Simulation summary

We ran MACE-MPA-0 (machine-learned potential) on Lu4O12Zr3 in P1 and found that its bulk elastic modulus is 175 GPa.
When MnNi5 in P-62m is calculated with DFT-HSE06 (remark: doubtful: it includes the strain energy of another functional's geometry), the ΔEf is -0.10 eV atom⁻¹.
When Ir9ScTi2 in P4/mmm is calculated with DFT (LDA) (remark: doubtful: it includes the strain energy of another functional's geometry), the ΔEf is -0.68 eV atom⁻¹.
When a (001) slab of HfNiSc in Pnma (7.6 Å thin film) is calculated with DFT-r2SCAN, the nearest-neighbor distance averaged over all atoms is 2.481 angstrom, the slab thickness between the outermost nuclei is 6.469 angstrom and the min. internuclear distance is 2.392 angstrom.
When neutral Te on the Ga site (site 6 of 8) in Ga8S2Se5Te in P1 (32-site supercell) is calculated with r2SCAN+D3(BJ), the total magnetization of the cell is 1 μ_B and the highest spin magnetic moment among all atomic sites is 0.315 μ_B.
We ran DFT-PBEsol on Pt2Cu3 in P4/mmm and found that its bulk elastic modulus is 213 GPa.
We ran PET-OMAD-S (machine-learned potential) on neutral Mg on the Y site in D019 Mg3Y (24-atom supercell, Y-rich conditions) and found that its ΔEf is 0.90 eV.
We ran MS1 on an isolated sheet of Ni2TaTe3 in P2_1/m (1 layer thick) and found that its workfunction is 4.58 eV.
When a (100) slab of CaGa2N4Si in I-42m (9.8 Å thin film) is calculated with DFT-HSE06, the IP is 6.00 eV.
When Pb6S6Se3Sn4Te in Cm is calculated with DFT-r2SCAN (remark: doubtful: the gap is so narrow that the bands may be crossed or inverted), the theoretical VBM–CBM gap is 0.11 eV.
We ran DFT-r2SCAN on a film, in (010) orientation, of Au4CuGa (thickness ≈ 11 Å, indexed as {001} in the underlying tetragonal cell, Pt substituted for the outermost Au) (remark: doubtful) and found that its workfunction is 5.51 eV.
When the (11-20) surface of VMoMnFeAl in R3m (8.1 Å film) is calculated with DFT-HSE06, the theoretical VBM–CBM gap is 0.00 eV.
We ran DFT-r2SCAN on AgAl7La2 in P-4m2 and found that its a is 4.369 angstrom and its c is 11.07 angstrom.
When Fe at the Si position in low quartz (O2Si) (1 out of 9) is calculated with DFT-r2SCAN, the theoretical maximum bandgap in the neighbourhood of the Fermi energy is 2.539 eV. As measured, undoped O2Si (quartz, P3121) has a band gap of 9.0 eV (approximate).
We ran DFT-r2SCAN on Ag3AlCo2Cu2 in P4mm (remark: doubtful) and found that its spin polarisation in the vicinity of the Fermi level is -11.45 %.
We ran DFT-HSE06 on the (001) surface of HfNbSn in I4/mmm (15.2 Å film) and found that its workfunction is 3.72 eV.